Calculated properties

## m-ZrO2, N dopant on an O site adjacent to a N dopant on an O site, charge +3, spin 1/2, on the O site with 3 Zr at a mean 2.09 Å and the O site with 3 Zr at a mean 2.09 Å, about C1 symmetry
HSE06 results
total net spin on nitrogen atoms: 0.78 electrons
total net spin on oxygen atoms: 0.11 electrons
total net spin on zirconium atoms: 0.11 electrons